Relaxed structures from a DFT study of Ruddlesden-Popper Sr2TiO4 with 4 Pb for Sr in 4 formula units; lowest arrangement found, stress-free

They can include metastable forms, forms that only their symmetry keeps from distorting, and reference structures, such as a clean host or a free molecule. Many lattices were held, and may come from another functional. Learned potentials proposed many of the starting structures, and made any amorphous part.

A crystal, started in the Ruddlesden–Popper n = 1 structure (PbSrTiO4), relaxed in PBEsol with the lattice free:
{"group": "P2_1/m", "cell": {"a": 4.0, "b": 3.888, "c": 12.518, "beta": 94.9}, "sites": [["O", "2e", 0.0911, 0.25, 0.0957], ["O", "2e", 0.1595, 0.75, 0.2524], ["O", "2e", 0.2091, 0.25, 0.4099], ["O", "2e", 0.3338, 0.75, 0.7421], ["Pb", "2e", 0.248, 0.25, 0.9081], ["Sr", "2e", 0.2667, 0.25, 0.6068], ["Ti", "2e", 0.2114, 0.25, 0.2562]]}
